Computed values

At the r2SCAN+rVV10 level, the lanthanum cobalt antimonide La2CoSb3 in #99 shows a volumetric mass density of 6.96 g/cm^3, an energy relative to the most stable decomposition products of 155 meV atom⁻¹, an atomization energy per atom of 4.53 eV per atom and an electronic DOS g(EF) of 0.46 per eV per atom. According to r²SCAN, MgB2O4 in Pccn has a volumetric mass density of 2.88 g/cm^3, an energy relative to the most stable decomposition products of 17 meV atom⁻¹ and an atomization energy per atom of 6.38 eV per atom. At the r²SCAN level, the Ti-Au compound TiAu6 in #139 shows a volume per atom of 18.7 Å3/atom. According to r²SCAN, Mn5AgGe4 in P4/nmm has a volumetric mass density of 6.86 g/cm^3, an energy relative to the most stable decomposition products of 135 meV atom⁻¹, an atomization energy per atom of 3.47 eV per atom and an electronic DOS g(EF) of 0.39 per eV per atom. At the r²SCAN level, the gallium oxide Ga4O3 in #12 shows a heat of formation of -1.43 eV per atom. At the r2SCAN+rVV10 level, UReO6 in P21 shows a volumetric mass density of 8.16 g/cm^3, an energy relative to the most stable decomposition products of 24 meV atom⁻¹, an atomization energy per atom of 6.37 eV per atom and an electronic DOS g(EF) of 0.16 per eV per atom. According to r²SCAN, the Mn-Pt compound Mn2Pt in #65 has a largest atom-resolved magnetic moment of 3.93 μ_B, a Js of 0.00 T, an absolute spin polarisation at the Fermi level of 0.00 % and an E(lowest non-FM order) − E(FM) of -179 meV per magnetic atom. According to r²SCAN, the holmium osmium silicide Ho4Os7Si6 in #229 has a heat of formation of -0.62 eV per atom.